a regular Si-N bond near the interface of nitrided SiO2 on the polar faces of 4H-SiC, 1.2 Å into the 4H-SiC from interface 2, the C face, (000-1), of 4H-SiC against nitrided SiO2, total charge 0, reaction: Si-N + H2 → Si-H + H-N by DFT-HSE06 (remark: one path at one site in one model; not checked against measurements) -> energy change from the isolated neutral site and gaseous H2 to the initial state 0.38 eV, energy of the transition state with respect to the neutral site plus free H2 2.12 eV, ΔEFS vs. neutral site + H2(g) 1.35 eV
unbroken Hf-O bond near the interface between amorphous HfO2 and a single MoS2 layer, 1.6 Å into the amorphous HfO2 from interface 1, total charge 0, reaction: Hf-O + H2 → Hf-H + H-O by r2SCAN+rVV10 (remark: one path at one site in one model; not checked against measurements) -> energy change from the isolated neutral site and gaseous H2 to the initial state 0.59 eV, energy of the transition state with respect to the neutral site plus free H2 1.15 eV, ΔEFS vs. neutral site + H2(g) 0.93 eV